PdRh₂Mg₆ (space group P3̄m1) was studied in PET-OMAD-S (machine-learned potential), where its G_VRH equals 34.47 GPa, its Hill Young's modulus EH equals 90.01 GPa, its elastic modulus C11 equals 143.2 GPa, its elastic modulus C12 equals 62.02 GPa, its elastic modulus C13 equals 37.73 GPa and its elastic modulus C33 equals 136.8 GPa.